| compound | space group | functional | remark | net magnetization [μ_B/atom] |
|---|---|---|---|---|
| Al₂SeO₆ | Pnnm | HSE06 | - | 0.00 |
| Zr₂As₃Se | P4mm | r2SCAN | - | 0.00 |
| TiBa₂OF₆ | C2/m | r2SCAN+U+rVV10 | - | 0.00 |
| Zr₃YN₄ | Cmmm | r2SCAN | - | 0.00 |
| Cu2FeGeS4 | I-42m | r2SCAN | - | 0.00 |
| HgMg₁₄CuO₁₆ | Pmmm | r2SCAN+U | - | 0.00 |
| Ag₂GeTe₃ | Cc | r2SCAN | - | 0.00 |
| NiAgF₆ | P-1 | r2SCAN | - | 0.12 |
| HoPtGa | Pnma | r2SCAN | 4f moments left out | 0.00 |
| TiW2O8 | C2/c | r2SCAN | - | 0.00 |
| Bi₂SrSe₄ | R-3m | rev-vdW-DF2 | - | 0.00 |
| La₅Si₂Te₂ | Cmce | r2SCAN | - | 0.00 |
| NbTcBe4 | F-43m | r2SCAN | - | 0.00 |
| LiSiB | F-43m | r2SCAN | - | 0.00 |
| Rb₂Te₂ | Pbam | r2SCAN+rVV10 | - | 0.00 |
| ZnHg₂Se₃ | Cc | HSE06 | - | 0.00 |
| Pt₅CaSi₂ | Immm | r2SCAN | - | 0.00 |
| RhMgP | P2₁3 | r2SCAN | - | 0.00 |
| Tl₂Te₃O₇ | P-1 | r2SCAN | - | 0.00 |
| sodium sulfate (Na₂SO₄) | Pnma | r2SCAN+rVV10 | - | 0.00 |
| CrB-type AlZr | Cmcm | r2SCAN | - | 0.00 |
| Bi2TeO6 | P21/c | r2SCANh | - | 0.00 |
| HgAg₂SiSeS₃ | Cm | r2SCANh | - | 0.00 |
| VSbO4 | I41md | r2SCAN | - | 0.33 |